## Al2As3Ga3Sb2 (I-4m2), at 6 GPa
CHGNet 0.3.0+D3(BJ) (machine-learned potential) results
remark: doubtful: it relaxed to a cell whose proportions differ from the given one's by over 8%
min. optical phonon freq. at Γ (imag. as negative): -31.87 cm⁻¹

## CaY6Li (P-6m2)
PET-OMAD-S (machine-learned potential) results
compression modulus: 30 GPa